Q: What does r2SCAN+rVV10 give for InP2RbSe6 in P-1, no. 2?
A: The energy above hull is 0.0 meV/atom, the cohesive energy is 3.24 eV/atom and the density is 4.44 g/cm³.